At the r²SCAN level, the (1 2 1) surface of CaAu2 intermetallic (Imma) shows a work function of 3.5 eV.